Calculated properties

PbSn3S2Se2, 2D sheet
functional: LDA
remark: doubtful
enthalpy of mixing from the two-dimensional end members Sn2SSe and Pb2SSe of the same structure type: 7.819 meV atom⁻¹